We ran LAK on r²SCAN geometries on an O atom (bonded to 1 In and 2 Ga; 2.17 Å from the defect) at interstitial H (charge +1; as a hydroxyl; nearest metals Zn at 2.4 Å, In at 2.5 Å, Zn at 2.6 Å, Ga at 2.8 Å and Zn at 3.5 Å) in amorphous In-Ga-Zn oxide (In:Ga:Zn = 1:3:2) (remark: such values missed their lab check; a learned potential made the glass) and found that its ¹⁷O quadrupole coupling C_Q (eQV_zz/h) is 4.69 MHz.

We ran LAK on r²SCAN geometries on an O atom (bonded to 3 In and 1 Ga; 3.10 Å from the defect) at interstitial H (charge +1; as a hydroxyl; nearest metals In at 2.5 Å, In at 2.5 Å, In at 2.8 Å, In at 3.0 Å and In at 3.1 Å) in indium gallium oxide (amorphous, 2 In per 1 Ga) (remark: such values missed their lab check; a learned potential made the glass; the sign means little, as η is near 1) and found that its ¹⁷O quadrupole coupling C_Q (eQV_zz/h) is 2.77 MHz.

When an O atom (bonded to 2 In, 1 Ga and 1 Zn; 3.22 Å from the defect) at an O vacancy with one H 2.2 Å away (charge -1; as H on metal; the missing O was bonded to 3 In and 1 Ga; the metals nearest to the vacant site are Ga at 1.6 Å, In at 2.2 Å, In at 2.5 Å, In at 2.5 Å and Ga at 3.4 Å) in amorphous indium gallium zinc oxide with an atomic ratio of In:Ga:Zn = 2:1:2 is calculated with r2SCAN (remark: such values missed their lab check; a learned potential made the glass; it may ionize in a larger cell; metals trap two of the electrons, and in HSE06 such forms are almost never as stable as charge +1), the ¹⁷O quadrupole coupling C_Q (eQV_zz/h) is 2.98 MHz and the asymmetry parameter of the nuclear quadrupole interaction is 0.88.

We ran LAK on r²SCAN geometries on an O atom (bonded to 1 In and 2 Ga; 3.32 Å from the defect) at an O vacancy (charge 0; the missing O was bonded to 3 In and 1 Ga; nearest metals Ga at 1.8 Å, In at 2.0 Å, In at 2.0 Å, In at 2.8 Å and In at 3.6 Å) in indium gallium oxide (amorphous, 1 In per 2 Ga) (remark: such values missed their lab check; a learned potential made the glass) and found that its ¹⁷O quadrupole coupling C_Q (eQV_zz/h) is 3.84 MHz.

We ran HSE06 on r²SCAN geometries on an O atom (bonded to 3 In and 1 Ga; to 2 In and 1 Ga without the defect; 2.67 Å from the defect) at interstitial H (charge +1; as a hydroxyl; nearest metals Ga at 2.4 Å, Zn at 2.4 Å, Zn at 2.7 Å, In at 3.0 Å and In at 3.2 Å) in amorphous indium gallium zinc oxide with an atomic ratio of In:Ga:Zn = 3:1:1 (remark: such values missed their lab check; a learned potential made the glass) and found that its ¹⁷O quadrupole coupling C_Q (eQV_zz/h) is -2.90 MHz.

We ran HSE06 on r²SCAN geometries on an O atom (bonded to 1 In, 1 Ga and 1 Zn; 1.52 Å from the defect) at interstitial H (charge -1; as a hydroxyl; nearest metals Ga at 2.3 Å, Zn at 2.6 Å, Ga at 2.6 Å, In at 2.8 Å and In at 2.8 Å) in amorphous indium gallium zinc oxide with an atomic ratio of In:Ga:Zn = 2:1:3 (remark: such values missed their lab check; a learned potential made the glass; metals trap two of the electrons, and in HSE06 such forms are almost never as stable as charge +1; includes a lasting rearrangement of the glass) and found that its ¹⁷O quadrupole coupling C_Q (eQV_zz/h) is 2.84 MHz.

We ran r2SCAN on an O atom (bonded to 2 Ga and 3 Zn; to 2 Ga and 2 Zn without the defect; 3.16 Å from the defect) at an O vacancy with one H 2.7 Å away (charge -1; as H on metal; the missing O was bonded to 1 In and 3 Zn; the metals nearest to the vacant site are In at 1.4 Å, Zn at 2.2 Å, Zn at 2.4 Å, Zn at 3.0 Å and In at 3.2 Å) in am-InGaZnO4 (remark: such values missed their lab check; a learned potential made the glass; metals trap two of the electrons, and in HSE06 such forms are almost never as stable as charge +1; includes a lasting rearrangement of the glass) and found that its ¹⁷O quadrupole coupling C_Q (eQV_zz/h) is -2.09 MHz and its asymmetry parameter of the nuclear quadrupole interaction is 0.47.

We ran HSE06 on r²SCAN geometries on an O atom (neighbours Ga at 1.94 Å (which has 4 O), Zn at 1.97 Å (4 O), Zn at 2.06 Å (4 O), Zn at 2.13 Å (4 O); 2.93 Å from the defect) at an O vacancy holding one H (charge +1; as H on metal; the missing O was bonded to 1 Ga and 2 Zn; nearest metals Ga at 1.8 Å, Zn at 2.1 Å, Zn at 2.8 Å, Zn at 3.2 Å and Zn at 3.3 Å) in amorphous indium gallium zinc oxide with an atomic ratio of In:Ga:Zn = 1:1:4 (remark: such values missed their lab check; a learned potential made the glass) and found that its ¹⁷O quadrupole coupling C_Q (eQV_zz/h) is 2.75 MHz and its asymmetry parameter of the nuclear quadrupole interaction is 0.47.

When an O atom (bonded to 1 In and 2 Ga; 3.49 Å from the defect) at an O vacancy holding one H (charge +1; as H on metal; the missing O was bonded to 1 In and 2 Ga; nearest metals Ga at 1.8 Å, Ga at 1.9 Å, In at 2.4 Å, Ga at 3.2 Å and Ga at 3.5 Å) in amorphous indium gallium zinc oxide with an atomic ratio of In:Ga:Zn = 1:4:1 is calculated with HSE06 on r²SCAN geometries (remark: such values missed their lab check; a learned potential made the glass; the sign means little, as η is near 1), the ¹⁷O quadrupole coupling C_Q (eQV_zz/h) is 4.26 MHz.

We ran r2SCAN on an O atom (bonded to 3 In and 1 Zn at 2.10 to 2.20 Å) in indium zinc oxide (amorphous, 5 In per 1 Zn) (defect-free quenched configuration #6) (remark: such values missed their lab check; a learned potential made the glass; the sign means little, as η is near 1) and found that its ¹⁷O quadrupole coupling C_Q (eQV_zz/h) is -1.20 MHz and its asymmetry parameter of the nuclear quadrupole interaction is 0.97.

We ran HSE06 on r²SCAN geometries on an O atom (bonded to 2 Ga and 1 Zn; 2.73 Å from the defect) at interstitial H (charge -1; as a hydroxyl; nearest metals Zn at 2.4 Å, Zn at 2.4 Å, Zn at 2.5 Å, Ga at 2.6 Å and Zn at 2.8 Å) in gallium zinc oxide (amorphous, 1 Ga per 5 Zn) (remark: such values missed their lab check; a learned potential made the glass; metals trap two of the electrons, and in HSE06 such forms are almost never as stable as charge +1) and found that its ¹⁷O quadrupole coupling C_Q (eQV_zz/h) is 5.40 MHz.

When an O atom (bonded to 1 In and 3 Zn at 1.99 to 2.17 Å) in amorphous indium gallium zinc oxide with an atomic ratio of In:Ga:Zn = 5:1:6 (defect-free quenched configuration #6) is calculated with r2SCAN (remark: such values missed their lab check; a learned potential made the glass), the ¹⁷O quadrupole coupling C_Q (eQV_zz/h) is -5.11 MHz and the asymmetry parameter of the nuclear quadrupole interaction is 0.39.

When an O atom (bonded to 1 Ga and 2 Zn; to 1 Ga and 3 Zn without the defect; 3.74 Å from the defect) at interstitial H (charge -1; as a hydroxyl; nearest metals Zn at 2.4 Å, Ga at 2.5 Å, Ga at 2.6 Å, Zn at 2.7 Å and Ga at 3.0 Å) in gallium zinc oxide (amorphous, 1 Ga per 1 Zn) is calculated with r2SCAN (remark: such values missed their lab check; a learned potential made the glass; metals trap two of the electrons; includes a lasting rearrangement of the glass), the ¹⁷O quadrupole coupling C_Q (eQV_zz/h) is 4.58 MHz and the asymmetry parameter of the nuclear quadrupole interaction is 0.41.

We ran r2SCAN on an O atom (bonded to 3 Ga at 1.88 to 1.99 Å) in gallium zinc oxide (amorphous, 2 Ga per 1 Zn) (defect-free quenched configuration #6) (remark: such values missed their lab check; a learned potential made the glass) and found that its ¹⁷O quadrupole coupling C_Q (eQV_zz/h) is 4.83 MHz and its asymmetry parameter of the nuclear quadrupole interaction is 0.60.

We ran HSE06 on r²SCAN geometries on an O atom (bonded to 3 In at 2.09 to 2.10 Å) in amorphous In-Ga oxide (In:Ga = 3:1) (defect-free, quenched sample 7) (remark: such values missed their lab check; a learned potential made the glass) and found that its ¹⁷O quadrupole coupling C_Q (eQV_zz/h) is 3.92 MHz.

We ran HSE06 on r²SCAN geometries on an O atom (bonded to 3 In; 3.38 Å from the defect) at an O vacancy with one H 3.8 Å away (charge -1; as H on metal; the missing O was bonded to 1 Ga and 2 Zn; the metals nearest to the vacant site are In at 1.6 Å, In at 1.8 Å, Zn at 1.9 Å, Zn at 3.5 Å and In at 3.6 Å) in amorphous indium gallium zinc oxide with an atomic ratio of In:Ga:Zn = 5:1:3 (remark: such values missed their lab check; a learned potential made the glass; it may ionize in a larger cell; metals trap two of the electrons, and in HSE06 such forms are almost never as stable as charge +1) and found that its ¹⁷O quadrupole coupling C_Q (eQV_zz/h) is 4.35 MHz.

When an O atom (bonded to 4 Zn; 3.50 Å from the defect) at interstitial H (charge +1; as a hydroxyl; nearest metals Ga at 2.4 Å, Ga at 2.5 Å, Zn at 2.8 Å, In at 3.4 Å and Zn at 3.5 Å) in amorphous indium gallium zinc oxide with an atomic ratio of In:Ga:Zn = 1:3:6 is calculated with HSE06 on r²SCAN geometries (remark: such values missed their lab check; a learned potential made the glass), the ¹⁷O quadrupole coupling C_Q (eQV_zz/h) is 1.27 MHz.

We ran HSE06 on r²SCAN geometries on an O atom (bonded to 4 Zn at 1.94 to 2.04 Å) in indium zinc oxide (amorphous, 1 In per 3 Zn) (defect-free quenched configuration #7) (remark: such values missed their lab check; a learned potential made the glass) and found that its ¹⁷O quadrupole coupling C_Q (eQV_zz/h) is -1.68 MHz.

When an O atom (bonded to 1 In, 1 Ga and 1 Zn; 3.07 Å from the defect) at an O vacancy (charge 0; the missing O was bonded to 2 Ga and 1 Zn; nearest metals Zn at 1.6 Å, Ga at 1.7 Å, Ga at 2.3 Å, Ga at 2.8 Å and Zn at 3.7 Å) in amorphous In-Ga-Zn oxide (In:Ga:Zn = 1:2:1) is calculated with HSE06 on r²SCAN geometries (remark: such values missed their lab check; a learned potential made the glass), the ¹⁷O quadrupole coupling C_Q (eQV_zz/h) is 4.10 MHz.

We ran HSE06 on r²SCAN geometries on an O atom (bonded to 2 In, 1 Ga and 1 Zn at 1.83 to 2.23 Å) in amorphous indium gallium zinc oxide with an atomic ratio of In:Ga:Zn = 3:2:1 (defect-free quenched configuration #7) (remark: such values missed their lab check; a learned potential made the glass; the sign means little, as η is near 1) and found that its ¹⁷O quadrupole coupling C_Q (eQV_zz/h) is -2.26 MHz.

When an O atom (bonded to 3 Ga; 3.73 Å from the defect) at an O vacancy holding one H (charge +1; as H on metal; the missing O was bonded to 1 In and 2 Ga; nearest metals Ga at 1.9 Å, Ga at 2.1 Å, In at 2.2 Å, Ga at 3.6 Å and Ga at 3.6 Å) in indium gallium oxide (amorphous, 1 In per 5 Ga) is calculated with HSE06 on r²SCAN geometries (remark: such values missed their lab check; a learned potential made the glass), the ¹⁷O quadrupole coupling C_Q (eQV_zz/h) is 5.52 MHz.

We ran LAK on r²SCAN geometries on an O atom (bonded to 1 In and 2 Ga; 3.69 Å from the defect) at interstitial H (charge -1; as a hydroxyl; nearest metals Ga at 2.6 Å, In at 2.7 Å, In at 2.9 Å, In at 2.9 Å and Ga at 2.9 Å) in indium gallium oxide (amorphous, 1 In per 1 Ga) (remark: such values missed their lab check; a learned potential made the glass; metals trap two of the electrons, and in HSE06 such forms are almost never as stable as charge +1) and found that its ¹⁷O quadrupole coupling C_Q (eQV_zz/h) is 6.09 MHz.

When an O atom (bonded to 3 Ga at 1.85 to 1.90 Å) (the higher in coupling of 2 such) in gallium zinc oxide (amorphous, 5 Ga per 1 Zn) (defect-free quenched configuration #3) is calculated with r2SCAN (remark: such values missed their lab check; a learned potential made the glass), the ¹⁷O quadrupole coupling C_Q (eQV_zz/h) is 6.24 MHz and the asymmetry parameter of the nuclear quadrupole interaction is 0.10.

When an O atom (bonded to 3 In; 3.09 Å from the defect) at interstitial H (charge -1; as a hydroxyl; nearest metals In at 2.6 Å, In at 2.6 Å, In at 2.7 Å, In at 2.8 Å and In at 3.1 Å) in amorphous In-Ga-Zn oxide (In:Ga:Zn = 10:1:1) is calculated with r2SCAN (remark: such values missed their lab check; a learned potential made the glass; it may ionize in a larger cell; metals trap two of the electrons, and in HSE06 such forms are almost never as stable as charge +1), the ¹⁷O quadrupole coupling C_Q (eQV_zz/h) is 4.81 MHz and the asymmetry parameter of the nuclear quadrupole interaction is 0.03.

We ran LAK on r²SCAN geometries on an O atom (of a hydroxyl; neighbours Zn at 2.04 Å (which has 4 O), In at 2.16 Å (6 O), Zn at 2.20 Å (5 O); H at 0.974 Å; 0.97 Å from the defect) at interstitial H (charge +1; as a hydroxyl; nearest metals Zn at 2.4 Å, Zn at 2.5 Å, Zn at 2.5 Å, In at 2.6 Å and Zn at 2.6 Å) in amorphous In-Zn oxide (In:Zn = 1:2) (remark: such values missed their lab check; a learned potential made the glass) and found that its ¹⁷O quadrupole coupling C_Q (eQV_zz/h) is -5.96 MHz and its asymmetry parameter of the nuclear quadrupole interaction is 0.27.

When an O atom (bonded to 3 In at 2.08 to 2.16 Å) in amorphous In-Zn oxide (In:Zn = 2:1) (defect-free, quenched sample 4) is calculated with r2SCAN (remark: such values missed their lab check; a learned potential made the glass), the ¹⁷O quadrupole coupling C_Q (eQV_zz/h) is 5.08 MHz and the asymmetry parameter of the nuclear quadrupole interaction is 0.67.

We ran LAK on r²SCAN geometries on an O atom (bonded to 2 Ga and 1 Zn; 3.69 Å from the defect) at an O vacancy holding one H (charge -1; as H on metal; the missing O was bonded to 1 In, 2 Ga and 1 Zn; nearest metals Ga at 1.6 Å, Ga at 1.8 Å, Zn at 2.5 Å, In at 2.8 Å and Ga at 3.3 Å) in amorphous In-Ga-Zn oxide (In:Ga:Zn = 2:3:1) (remark: such values missed their lab check; a learned potential made the glass; metals trap two of the electrons, and in HSE06 such forms are almost never as stable as charge +1; the sign means little, as η is near 1) and found that its ¹⁷O quadrupole coupling C_Q (eQV_zz/h) is -4.85 MHz.

We ran LAK on r²SCAN geometries on an O atom (bonded to 2 In and 2 Zn; 3.12 Å from the defect) at an O vacancy (charge 0; the missing O was bonded to 2 In and 2 Zn; nearest metals In at 1.7 Å, In at 2.0 Å, Zn at 2.1 Å, Zn at 2.5 Å and In at 3.6 Å) in indium zinc oxide (amorphous, 1 In per 1 Zn) (remark: such values missed their lab check; a learned potential made the glass) and found that its ¹⁷O quadrupole coupling C_Q (eQV_zz/h) is 1.91 MHz.

We ran HSE06 on r²SCAN geometries on an O atom (bonded to 3 In; 3.11 Å from the defect) at an O vacancy with one H 2.8 Å away (charge -1; as H on metal; the missing O was bonded to 3 In; the metals nearest to the vacant site are In at 1.9 Å, In at 2.0 Å, In at 2.5 Å, In at 3.1 Å and In at 3.2 Å) in amorphous indium gallium zinc oxide with an atomic ratio of In:Ga:Zn = 4:2:3 (remark: such values missed their lab check; a learned potential made the glass; metals trap two of the electrons, and in HSE06 such forms are almost never as stable as charge +1) and found that its ¹⁷O quadrupole coupling C_Q (eQV_zz/h) is 5.76 MHz.

When an O atom (bonded to 2 In and 1 Zn at 1.86 to 2.17 Å) in indium zinc oxide (amorphous, 1 In per 5 Zn) (defect-free quenched configuration #6) is calculated with r2SCAN (remark: such values missed their lab check; a learned potential made the glass), the ¹⁷O quadrupole coupling C_Q (eQV_zz/h) is 4.84 MHz and the asymmetry parameter of the nuclear quadrupole interaction is 0.40.

When an O atom (bonded to 2 In and 2 Zn; 3.52 Å from the defect) at an O vacancy with one H 4.4 Å away (charge -1; as H on metal; the missing O was bonded to 3 In; the metals nearest to the vacant site are In at 1.5 Å, In at 2.2 Å, Ga at 2.5 Å, In at 2.7 Å and In at 3.5 Å) in amorphous indium gallium zinc oxide with an atomic ratio of In:Ga:Zn = 3:1:2 is calculated with r2SCAN (remark: such values missed their lab check; a learned potential made the glass; it may ionize in a larger cell; metals trap two of the electrons, and in HSE06 such forms are almost never as stable as charge +1; includes a lasting rearrangement of the glass), the ¹⁷O quadrupole coupling C_Q (eQV_zz/h) is 2.56 MHz and the asymmetry parameter of the nuclear quadrupole interaction is 0.10.

When an O atom (bonded to 4 In; 2.65 Å from the defect) at an O vacancy with one H 3.7 Å away (charge -1; as H on metal; the missing O was bonded to 4 In; the metals nearest to the vacant site are Ga at 1.7 Å, In at 1.7 Å, In at 1.8 Å, In at 3.2 Å and Zn at 3.6 Å) in amorphous indium gallium zinc oxide with an atomic ratio of In:Ga:Zn = 4:1:1 is calculated with r2SCAN (remark: such values missed their lab check; a learned potential made the glass; it may ionize in a larger cell; metals trap two of the electrons, and in HSE06 such forms are almost never as stable as charge +1), the ¹⁷O quadrupole coupling C_Q (eQV_zz/h) is -1.66 MHz and the asymmetry parameter of the nuclear quadrupole interaction is 0.38.